Calculated properties

formula & space group & method & result \\
\hline
Ag2 Ba3 Zn3 & Cmcm, #63 & r2SCAN & ħω_p 2.51 eV; root mean square (RMS) electron velocity on the Fermi surface 3.11 ×10⁵ m/s; λ × ρ_0 27.5 ×10⁻¹⁶ Ω m²; lowest free-carrier plasma energy 1.93 eV; max. plasma freq. 3.03 eV; electrical resistivity times electron mean free path (ρ·λ) for transport along the best axis 20.6 ×10⁻¹⁶ Ω m² \\
Pd1 Si1 Sn2 Sr1 & I4mm, #107 & r2SCAN & Si 3p orbital occupancy per atom 3.0; occupied Si 3p band center relative to the Fermi level -3.09 eV \\
calcium arsenide (Ca₃As₂) & P3̄m1, #164 & r2SCAN+rVV10 & As 4s orbital occupancy per atom 1.8; centre of gravity of the occupied As 4s states with respect to the top of the valence band -9.50 eV; As 4p orbital occupancy per atom 5.0; centre of gravity of the occupied As 4p states with respect to the top of the valence band -1.41 eV \\
La4Sb3 & I-43d & r2SCAN+rVV10 & bulk elastic modulus 60 GPa \\